First-principles data

Q: What does hybrid DFT (HSE06) give for Cu_In with added H near the a-HfO2/a-In2O3 interface (at a depth of 3.2 Å in amorphous In2O3 from interface 1) (remark: one site in one model; the glass itself may hold the carrier; includes a wider rearrangement of the stack; involves a charge at which the stack's own anions bond to each other; its depth differs with its charge; not checked against measurements)?
A: The transition level above valence band of amorphous In2O3 (+4/+3) is 0.74 eV, the transition level above valence band of amorphous In2O3 (+3/+1) is 1.36 eV and the transition level above valence band of amorphous In2O3 (+3/0) is 1.32 eV.